HSE06 fit to orders gives MnF4 (I4_1md) (transition: Curie) a mean-field Curie temperature from HSE06 energy mapping of 16 K, a paramagnetic Curie temperature θp by energy-mapping analysis with HSE06 of 16 K, a HSE06 spin-wave bandwidth from exchange constants fitted to magnetic orderings of 6 meV and a Dsw (HSE06 energy mapping) of 4 meV Å². In the lab, MnF4 (amorphous) shows a Curie-Weiss temperature of -10 K (90 to 295 K, magnetic susceptibility).
HSE06 fit to orders gives BaFe12O19 (P63/mmc) (transition: Curie) a mean-field Curie temperature from HSE06 energy mapping of 873 K, a paramagnetic Curie temperature θp by energy-mapping analysis with HSE06 of -948 K, a HSE06 spin-wave bandwidth from exchange constants fitted to magnetic orderings of 130 meV and a Dsw (HSE06 energy mapping) of 441 meV Å².
HSE06 fit to orders gives Mg6Ni3Fe2O12 (C2) (transition: Curie) a mean-field Curie temperature from HSE06 energy mapping of 260 K and a paramagnetic Curie temperature θp by energy-mapping analysis with HSE06 of -7 K.
HSE06 fit to orders predicts that MnGeO4 (Pmma) (transition: Curie) has a mean-field Curie temperature from HSE06 energy mapping of 58 K, a paramagnetic Curie temperature θp by energy-mapping analysis with HSE06 of -97 K and a HSE06 spin-wave bandwidth from exchange constants fitted to magnetic orderings of 15 meV.